Computed values

crystal & symmetry & measured & method & result \\
\hline
Er$_{3}$Au & P4$_{2}$/n & - & r²SCAN & crystallographic density D$_{x}$ 10.83 g/cc; electronic density of states at the Fermi level N(E$_{F}$) 1.11 per eV per atom \\
F6 In1 Sc1 & #163 & - & GGA-PBE & crystallographic density D$_{x}$ 3.73 g/cc; energy relative to competing phases 18 meV atom⁻¹; cohesion energy 4.89 eV per atom \\
Cs$_{3}$ReO$_{5}$ & Cmcm & - & r²SCAN & crystallographic density D$_{x}$ 5.66 g/cc; energy relative to competing phases -118 meV atom⁻¹; cohesion energy 4.62 eV per atom \\
Ag$_{2}$NiCl$_{6}$ & C2/m & - & r2SCAN+rVV10 & crystallographic density D$_{x}$ 4.05 g/cc; energy relative to competing phases 27 meV atom⁻¹; cohesion energy 2.86 eV per atom \\
AgAuP$_{3}$ & C2/m & - & r²SCAN & crystallographic density D$_{x}$ 6.84 g/cc; energy relative to competing phases -7 meV atom⁻¹; cohesion energy 3.40 eV per atom \\
R-phase bismuth ferrite & - & density 8.33 g/cm³ (rhombohedral R3c, powder, X-ray density, XRD Rietveld) & r2SCAN+U+rVV10 & crystallographic density D$_{x}$ 8.42 g/cc; energy relative to competing phases -6 meV atom⁻¹ \\
Cs$_{2}$NaAgCl$_{6}$ & I4/mmm & - & r2SCAN+rVV10 & crystallographic density D$_{x}$ 3.55 g/cc; energy relative to competing phases 53 meV atom⁻¹; cohesion energy 2.96 eV per atom \\
LiSiBO$_{4}$ & I$\bar{4}$ & - & r²SCAN & crystallographic density D$_{x}$ 2.78 g/cc; cohesion energy 6.11 eV per atom \\
sodium tetrafluoroferrate (NaFeF$_{4}$) & I4$_{1}$/a & NaFeF4 (NaNbO2F2 type, P21/c): density 3.28 g/cm³ (single crystal, measured density) & r2SCAN+U & crystallographic density D$_{x}$ 3.48 g/cc \\
PbLuO2F & P21/c & - & r2SCAN+rVV10 & crystallographic density D$_{x}$ 9.07 g/cc; energy relative to competing phases 23 meV atom⁻¹; cohesion energy 5.86 eV per atom \\
NaCaHoH6 & P-6 & - & r²SCAN & crystallographic density D$_{x}$ 3.88 g/cc; energy relative to competing phases -17 meV atom⁻¹ \\
V2O5 & Pmmn & density 3.357 g/cm³, cohesive energy 5.56 eV per atom & GGA-PBE & crystallographic density D$_{x}$ 3.00 g/cc; energy relative to competing phases 12 meV atom⁻¹; cohesion energy 6.06 eV per atom \\
Rb$_{3}$Pt$_{2}$Sc$_{3}$S$_{10}$ & Cm & - & r2SCAN+rVV10 & crystallographic density D$_{x}$ 4.08 g/cc; cohesion energy 4.70 eV per atom \\
chalcopyrite TlCuS$_{2}$ & - & density 6.32 g/cm³ (chalcopyrite) & r²SCAN & crystallographic density D$_{x}$ 6.19 g/cc; energy relative to competing phases 1 meV atom⁻¹; cohesion energy 3.29 eV per atom; electronic density of states at the Fermi level N(E$_{F}$) 0.02 per eV per atom \\
FeSi$_{4}$P$_{4}$ & P1 & - & GGA-PBE & crystallographic density D$_{x}$ 3.35 g/cc; energy relative to competing phases -19 meV atom⁻¹; cohesion energy 4.42 eV per atom \\
Os2SbO6 & P-31m & - & r2SCAN+rVV10 & crystallographic density D$_{x}$ 10.15 g/cc; energy relative to competing phases 150 meV atom⁻¹; cohesion energy 5.22 eV per atom; electronic density of states at the Fermi level N(E$_{F}$) 0.03 per eV per atom \\
CsZnP & P6$_{3}$/mmc & - & r2SCAN+rVV10 & crystallographic density D$_{x}$ 4.58 g/cc; energy relative to competing phases -79 meV atom⁻¹; cohesion energy 2.55 eV per atom \\
TcAsP$_{3}$ & P$\bar{1}$ & - & r²SCAN & crystallographic density D$_{x}$ 5.25 g/cc; energy relative to competing phases 28 meV atom⁻¹; cohesion energy 4.25 eV per atom \\
LaCo$_{2}$Al$_{3}$ & Cmcm & - & r²SCAN & crystallographic density D$_{x}$ 5.51 g/cc; energy relative to competing phases 55 meV atom⁻¹; cohesion energy 4.48 eV per atom; electronic density of states at the Fermi level N(E$_{F}$) 0.35 per eV per atom \\
Mn$_{2}$CoH$_{5}$Se & I4mm & - & r2SCAN+rVV10 & crystallographic density D$_{x}$ 4.24 g/cc; cohesion energy 3.15 eV per atom \\
HfNiP & Pnma & - & r²SCAN & crystallographic density D$_{x}$ 10.84 g/cc; energy relative to competing phases 47 meV atom⁻¹; cohesion energy 5.91 eV per atom; electronic density of states at the Fermi level N(E$_{F}$) 0.44 per eV per atom \\
MgHg2Cl6 & C2/m & - & r²SCAN & crystallographic density D$_{x}$ 4.66 g/cc; energy relative to competing phases 76 meV atom⁻¹; cohesion energy 2.33 eV per atom \\
CaLa$_{3}$Co$_{4}$O$_{12}$ & Im$\bar{3}$ & - & PBE+U & crystallographic density D$_{x}$ 6.37 g/cc; electronic density of states at the Fermi level N(E$_{F}$) 0.10 per eV per atom \\
MnTaO3F & Pc & - & r2SCAN+U & crystallographic density D$_{x}$ 6.95 g/cc; energy relative to competing phases 24 meV atom⁻¹ \\